NaLaYAg intermetallic (P4mm) / optPBE-vdW / lowest q = 0 optical phonon frequency ν_opt (minus sign if imaginary): 69.63 1/cm
TiTaHfAl₅ intermetallic (P4/mmm) / r2SCAN / resistivity ρ at 300 K: 17.6 μΩ·cm
Ca₂Pd₂In intermetallic (Immm) / r2SCAN / resistivity ρ at 300 K: 14.6 μΩ·cm
Y₃MoO₆ (yttrium molybdenum oxide) (R-3) / r2SCAN / total magnetic moment per atom: 0.30 μB/atom
Ge5Si (P-3m1) / HSE06 / calculated smallest direct gap: 0.590 eV
TaInS₂ (tantalum indium sulfide) (P-6m2), uniaxial strain ε = +2.4% along [0001] / r2SCAN / density of states within about 0.2 eV of the Fermi energy: 0.371 states/eV per atom / mean Fermi speed: 5.356 10⁵ m/s / ħω_p (directional average): 3.965 eV / basal-plane Drude plasma energy ħω_p: 4.375 eV / c-axis unscreened plasma energy: 2.980 eV / directionally averaged resistivity–mean free path product: 20.45 10⁻¹⁶ Ω m²
Sc₆P₃TeSe₂ (C2/m) / HSE06 / ΔEf: -1.74 eV/atom
ordered Cd₁.₅Hg₀.₅MnTe₃ (P3m1) / r2SCAN (remark: not the ground state) / calculated bandgap energy: 0.59 eV
ordered LiLuS₀.₅Te₁.₅ (C2) / PBEsol / ΔEf: -1.14 eV/atom
Mo2CGe (R3m) / r2SCAN / ΔEf: -0.04 eV/atom
Ba2Ac2O4IBr (Amm2) / optB86b-vdW / volume: 25.7 Å³ per atom
Pt₂Zn₅Au intermetallic (I4/mmm) / PBEsol / K0: 147 GPa
BaSnF₄ (barium tin fluoride) (P4/mmm) / PBEsol / lowest q = 0 optical phonon frequency ν_opt (minus sign if imaginary): -115.7 1/cm / relative permittivity εr (electronic contribution, averaged over directions): 3.065 / static refractive index n(0) averaged over directions: 1.751 / birefringence Δn (ne − no): -0.037
ordered Ga₀.₇₅Al₀.₂₅N (Amm2), uniaxial strain ε = +1.5% along [001] / DD-PBE0 / calculated bandgap energy: 3.57 eV [expt.: Ga0.75Al0.25N (alloy, amorphous): optical gap 4.1 eV (film, from transmission cutoff near 300 nm, UV-visible transmission)]
YRu₂Ge₂ (yttrium ruthenium germanide) (I4/mmm), keeping the CaRu₂Ge₂ lattice / r2SCAN / ρ0λ along c: 11.10 10⁻¹⁶ Ω m²
MgInAl (Imma) / PBEsol / lowest q = 0 optical phonon frequency ν_opt (minus sign if imaginary): -59.80 1/cm
YNiSiN (P4/nmm) / r2SCAN / resistivity ρ at 300 K: 27.4 μΩ·cm
GdSeF (P4/nmm) / PBEsol / volume: 17.7 Å³ per atom
Si₃C₂ (Cm), +1.6% biaxial strain parallel to (001), zero out-of-plane strain / MEAM (force field) (remark: doubtful: it relaxed to a cell whose proportions differ from the given one's by over 8%) / strain-induced change in total energy: 6.064 meV per atom / mean in-plane stress (negative in compression): 5.016 GPa
Na₂AgPoF (P4/mmm) / HSE06 / calculated bandgap energy: 0.00 eV
WMoTe4 (R3m) / HSE06 / calculated bandgap energy: 1.29 eV
TeSeO₄ (Pmc2₁) / r²SCAN+D3(BJ) / electron band mass: 0.91 m_e
LiFeZrSnO₆ (R3) / MACE-MPA-0 (machine-learned potential) (remark: not the ground state) / Debye temperature (elastic): 493.5 K
Rh₄NiAu intermetallic (P4/mmm) / HSE06 / ΔEf: 0.15 eV/atom